Within LAK on r²SCAN geometries, an O atom (bonded to 3 In; 2.90 Å from the defect) at interstitial H (charge -1; as H on metal; nearest metals In at 1.9 Å, In at 2.0 Å, In at 2.8 Å, In at 2.8 Å and In at 3.3 Å) in amorphous In2O3 (remark: such values missed their lab check; a learned potential made the glass; usually not the lowest form at this charge) is found to have a quadrupole coupling C_Q of ¹⁷O of 4.25 MHz. Within r²SCAN-D4//ωB97X-D3(BJ), the gas-phase ion-pair formation e⁻ + SiPhF2 → SiPhF⁺ + F⁻ + e⁻ (remark: not checked against measurements) is found to have a thermochemical threshold energy at 0 K of 10.08 eV. oxygen vacancy in amorphous In–Ga–Zn–O (In:Ga:Zn = 4:2:3) (168-atom supercell, sample 5) was studied in HSE06 + transition-state theory with r²SCAN prefactors (remark: a learned potential made the glass; not checked against measurements), where its log10 of the defect's diffusivity in cm²/s (at 100 °C, Fermi level at the conduction band minimum, with trapping at charge 0) equals -21.9, its log10 of the defect's diffusivity in cm²/s (at 200 °C, Fermi level at the conduction band minimum, with trapping at charge 0) equals -17.5, its log10 of the defect's diffusivity in cm²/s (at 300 °C, Fermi level at the conduction band minimum, with trapping at charge 0) equals -14.6 and its log10 of the defect's diffusivity in cm²/s (at 400 °C, Fermi level at the conduction band minimum, with trapping at charge 0) equals -12.6. Within detailed balance with unit sticking on optB88-vdW//rev-vdW-DF2, Rh(CH₂CHCH₂)₃* on Rh(111) (remark: the same calculation in rev-vdW-DF2 missed its lab check on binding energies) is found to have a log10 of the desorption rate constant in s⁻¹ (200 °C) of 3.5, a log10 of the desorption rate constant in s⁻¹ (300 °C) of 5.9 and a log10 of the desorption rate constant in s⁻¹ (400 °C) of 7.5.